Computed values

* V$_{3}$Ru [Fm$\bar{3}$m, No. 225]: DFT (LDA) volume 12.6 Å³ per atom